Simulation summary

| Crystal | Space group | Theory | C44 [GPa] | Poisson's ratio from the Hill-averaged bulk and shear moduli | Empirical-model Hv [GPa] | Longitudinal sound velocity v_l (polycrystalline) [km/s] | Polycrystalline shear wave velocity [km/s] | Debye temperature (elastic) [K] |
|---|---|---|---|---|---|---|---|---|
| rhombohedral Al₂NP | R3m | DFT-PBEsol | 48.50 | 0.294 | 8.129 | 8.198 | 4.427 | 597.1 |